First-principles data

SCAN0 predicts that SnGeO2 [P21] (remark: doubtful: it includes the strain energy of another functional's geometry) has an energy of mixing ΔE_mix (reference states: SnO and GeO, both in space group P213) of -8.732 meV atom⁻¹.